DFT results

the reaction Hf(cyclo[CCHCHCHCH])Cl3* → HfCl3* + cyclo[CCHCHCHCH]* on Hf/N-terminated HfN(100) / rev-vdW-DF2 / d(Hf–C) at the transition state for the bond being cleaved 4.42 Å / modulus of the imaginary harmonic frequency of the transition structure on a rigid slab 42 1/cm / net Bader charge on the adsorbate in the activated complex -1.72 e / E_ZPE(TS) − E_ZPE(IS) -0.05 eV